First-principles data

Crystal & Space group & System & Functional & Remark & Result \\
\hline
GeSiCSn & R3m & (11-20) surface, 3.7 Å film & GGA-PBE & doubtful: it includes the strain energy of another functional's geometry & specific surface energy 0.85 J/m² \\
MoS2 & - & Fe substituting for Mo in a sheet, 1 in 12 & GGA-PBE & - & vacuum work function 4.99 eV \\
chromium manganese telluride CrMn₃Te₄ & No. 164 & (101̄0) surface plane, film thickness 3.6 Å & GGA-PBE & not the ground state & near-Fermi-level density of states (DOS, window half-width ≈ 0.2 eV) 0.752 states/eV per atom; spin polarization ratio near the Fermi energy -3.77 %; maximum local spin moment 3.722 Bohr magnetons \\
Ge3Si3N8 & Pm & S substituting for N (site 1 of 8), 1 in 16 & GGA-PBE & - & a-axis length 8.044 Å; b-axis length 3.039 Å; lattice constant c 8.141 Å; ⟨d⟩ from the doped site to its 3 NNs 2.187 Å; ΔV/V (per-atom volumes) 6.134 % \\
ThOs2B2 & Fddd & La substituting for Th, 1 in 6 & r²SCAN & - & a-axis length 6.596 Å; b-axis length 9.089 Å; lattice constant c 10.14 Å; ⟨d⟩ from the doped site to its 10 NNs 3.037 Å; ΔV/V (per-atom volumes) 0.232 % \\
zinc-blende SiGe & - & neutral Si vacancy, in the germanium-rich limit, using a cell of 32 atoms & MACE-MPA-0 (machine-learned potential) & - & energy of formation 2.07 eV \\
Ti₅CN₄ & No. 12 & neutral N vacancy (site 1 of 2), periodic cell with 30 atoms & rev-vdW-DF2 & - & near-Fermi-level density of states (DOS, window half-width ≈ 0.4 eV) 0.374 states/eV per atom \\
TiSi (titanium monosilicide) & - & (001) film, about 10 Å thick, with carbon in place of the outermost silicon & DFT-LDA & - & vacuum work function 3.44 eV \\
bismuth tantalum selenide BiTaSe₄ & No. 10 & - & PBE+D3(BJ) & - & a-axis length 5.834 Å; b-axis length 3.733 Å; lattice constant c 6.965 Å; crystal density 7.733 g/cc; average nearest-neighbor distance ⟨dNN⟩ 2.640 Å; β angle of the conventional unit cell 92.42 ° \\
Zn2CdHg3Te6 & Cm & - & Stillinger-Weber (force field) & - & polycrystalline transverse sound velocity 1.572 km s⁻¹; θD from the mean sound velocity 165.6 K \\
La3Pt3Bi4 & I-43d & neutral Pt-on-Bi antisite, 40-atom cell, from the pure elements & optB88-vdW & doubtful: it includes the strain energy of another functional's geometry & energy of formation 0.43 eV \\
rutile VO2 & P42/mnm & neutral O vacancy, 24-atom cell & GGA-PBEsol & - & mean outward relaxation of the nearest neighbours around the defect 0.326 Å; maximum change in position of a host atom 0.386 Å \\